Computed values

Crystal	System	Functional	Remark	d_min(N_ads-Mg_surf) [Å]	d_min(Zr_ads-O_surf) [Å]	Largest Zr-C bond length change upon adsorption [Å]	Largest Zr-N bond length change upon adsorption [Å]	Largest C-C bond length change upon adsorption [Å]
ZrCp(NMe2)3 adsorbed on bare MgO(100)	coverage 0.71 per nm², intact	r2SCAN+rVV10	a bond of the surface opens	2.28	2.27	0.185	0.149	-0.015